Calculated properties

NHNH* dissociation to NHN* + H* at the (321) surface of molybdenum was studied in optB88-vdW//rev-vdW-DF2 (remark: the same calculation in rev-vdW-DF2 missed its lab check), where its Ea from the adsorbed reactant equals 1.10 eV and its saddle-point energy with respect to the gaseous reactant equals -2.44 eV.